Computed values

| Compound | Space group | Functional | Result |
|---|---|---|---|
| orthorhombic Ni6GeSb | Pmm2 | DFT-r2SCAN | DOS at the Fermi level (SOC included) 0.64 per eV per atom |
| Tl2MnSb2Se6 | C2/m | r²SCAN+rVV10 | DOS at the Fermi level (SOC included) 0.44 per eV per atom |
| orthorhombic HoAu | Cmcm | DFT-r2SCAN | DOS at the Fermi level (SOC included) 0.63 per eV per atom |
| RbPb(CO3)2 | C2/c | DFT-r2SCAN | DOS at the Fermi level (SOC included) 0.23 per eV per atom |
| tetragonal WCo2Ni | I4/mmm | DFT-r2SCAN | DOS at the Fermi level (SOC included) 0.70 per eV per atom; atomization energy per atom with SOC 5.25 eV/atom |
| tetragonal V2CrPtN | P4/mmm | DFT-r2SCAN | DOS at the Fermi level (SOC included) 0.71 per eV per atom; atomization energy per atom with SOC 5.32 eV/atom |
| Ti2NiIr | Fmmm | DFT-r2SCAN | DOS at the Fermi level (SOC included) 0.92 per eV per atom; atomization energy per atom with SOC 5.72 eV/atom |
| monoclinic Cu2NiTe3 | P21/m | r²SCAN+rVV10 | DOS at the Fermi level (SOC included) 0.64 per eV per atom |
| orthorhombic Sr2BiGeS5 | Cmc21 | r²SCAN+rVV10 | DOS at the Fermi level (SOC included) 0.12 per eV per atom |
| monoclinic KReOBr4 | C2/m | r²SCAN+rVV10 | DOS at the Fermi level (SOC included) 0.08 per eV per atom |
| monoclinic SrCa5Bi6 | P2/m | r²SCAN+rVV10 | DOS at the Fermi level (SOC included) 0.29 per eV per atom |
| monoclinic Ca2Rh2Tl3 | C2/m | DFT-r2SCAN | DOS at the Fermi level (SOC included) 0.36 per eV per atom |
| tetragonal VIr2Zn | P4/mmm | DFT-r2SCAN | DOS at the Fermi level (SOC included) 0.57 per eV per atom; atomization energy per atom with SOC 5.18 eV/atom |
| tetragonal ScTiAu4Al2 | P4/mmm | DFT-r2SCAN | DOS at the Fermi level (SOC included) 0.31 per eV per atom |
| YPt2CuAl | I-4m2 | DFT-r2SCAN | DOS at the Fermi level (SOC included) 0.41 per eV per atom; atomization energy per atom with SOC 5.29 eV/atom |
| monoclinic YPd2Au6 | C2/m | DFT-r2SCAN | DOS at the Fermi level (SOC included) 0.29 per eV per atom |